We ran r²SCAN on Pd2Be3B (space group P63/mmc) and found that its modulus of rigidity (G) is 67 GPa and its Young's modulus E is 181 GPa.
When PbSnGeSe3 (space group P3m1) is calculated with r2SCAN+rVV10, the net spin moment is 0.0 μB/atom.
When Sc3ZrH4S2 (space group P3m1) is calculated with PBEsol, the bulk modulus B is 115 GPa.
When Nb3S4 (space group P63/m) is calculated with r²SCAN, the transport spin polarisation Pt (negative for minority spin) is 0.00 %, the smallest principal plasma frequency is 0.86 eV, the largest principal plasma frequency is 2.73 eV, the ρ0λ is 40.7 10⁻¹⁶ Ω m², the resistivity–mean free path product along the most favorable axis is 18.1 10⁻¹⁶ Ω m² and the product of bulk resistivity and mean free path along the least favourable axis is 108.6 10⁻¹⁶ Ω m².
When Sn4Ge4SeS7 (space group P21) is calculated with r2SCAN, averaged at 300 K, over all directions, the direction-averaged hole mass is 0.36 m_e.
We ran r²SCAN on a (101) slab of ZrCoGe (space group Pnma) and found that its γ_surf is 1.7 J m-2.
We ran Boltzmann equation in PET-MAD, on a structure that the potential relaxed and DFT didn't on HgCo2O4 (space group Fd-3m) (temperature: 300, grain: 50) and found that its mean lattice thermal conductivity κL at room temperature (BTE, machine learning potential) is 6.60 W/mK, its κL along the highest-κL direction (BTE, MLIP, 300 K) is 6.60 W/mK, its lattice contribution to the thermal conductivity at room temperature, minimized over direction (Boltzmann equation, ML interatomic potential) is 6.60 W/mK, its lattice thermal conductivity anisotropy ratio κ_max/κ_min at room temperature (BTE, machine-learned potential) is 1.00, its direction-averaged LTC in the isotopically pure limit at room temperature (MLP-based phonon BTE) is 6.61 W/mK and its average fractional linewidth Γ/ω at room temperature from the phonon BTE with an ML potential is 2.36 %.
When Mg2GaSbN4 (space group Pc) is calculated with HSE06, the computed lowest direct bandgap is 2.89 eV and the computed band gap with SOC is 2.89 eV.
When W2Si3As3SeS3 (space group P-6) is calculated with r2SCAN+D4, the mean atomic volume is 22 Å3/atom.
We ran r²SCAN on TaPtAl (space group Cmcm) (remark: without scattering by electrons; metallic, and in good metals electrons carry most of the heat; the lattice part leaves out scattering by electrons, so may be too high) and found that its lattice contribution to the thermal conductivity along a at room temperature (Boltzmann transport, r2SCAN functional) is 15.32 W/mK, its b-axis lattice thermal conductivity at room temperature from the Boltzmann transport equation with r2SCAN is 7.62 W/mK, its c-axis κ_lat at room temperature from first-principles Boltzmann transport (r²SCAN) is 8.59 W/mK, its direction-averaged phonon thermal conductivity of the isotopically pure crystal at room temperature from the Boltzmann transport equation with r2SCAN is 10.58 W/mK and its maximum directional lattice thermal conductivity at room temperature from the Boltzmann transport equation with r2SCAN is 15.32 W/mK.
When Mn2FeO3 (space group I-4m2) (temperature: 300) is calculated with PET-OMat, anharmonic (SCPH), static frequency at 300 K, on a structure that the potential relaxed and DFT didn't, the static frequency of the lowest-lying zone-centre optic mode at room temperature by SCPH with a machine-learning interatomic potential is 89 cm^-1.
When BaAu2Bi2 (space group I4/mmm) is calculated with G₀W₀@r2SCAN, the G0W0 quasiparticle lifetime of electrons 2 eV above the Fermi level is 17.3 fs, the inelastic mean free path of electrons at 2 eV from one-shot GW is 11.6 nm, the inelastic mean free path of electrons at 5 eV from one-shot GW is 1.7 nm, the τh at 2 eV (G₀W₀) is 6.7 fs and the hot-hole inelastic mean free path λh at 2 eV from one-shot GW is 3.8 nm.
When Ag2HgSiTeS3 (space group Cm) is calculated with an optimally tuned hybrid (PBE-based, with a spin-orbit correction), the computed band gap indirectness (E_dir − Eg) from the optimally tuned hybrid is 0.20 eV.
We ran r²SCAN on a (310) slab of Ba3Bi4O12 (space group Im-3m) and found that its γ_surf is 0.8 J m-2.
We ran r²SCAN on Rb4Pt3S5 (space group R3c) and found that its lattice contribution to the thermal conductivity along a at room temperature (Boltzmann transport, r2SCAN functional) is 0.59 W/mK, its b-axis lattice thermal conductivity at room temperature from the Boltzmann transport equation with r2SCAN is 0.59 W/mK, its c-axis κ_lat at room temperature from first-principles Boltzmann transport (r²SCAN) is 0.27 W/mK, its MFP below which phonons contribute 50% of κ_lat at room temperature (r²SCAN, BTE) is 17.6 nm, its direction-averaged phonon thermal conductivity of the isotopically pure crystal at room temperature from the Boltzmann transport equation with r2SCAN is 0.48 W/mK and its proportion of heat-carrying phonon scattering due to four-phonon interactions in an r2SCAN BTE calculation at room temperature is 9.1 %.
When TaNb2Mo3 (space group P-3m1) is calculated with r²SCAN, the formation energy from the elements is -0.2 eV per atom.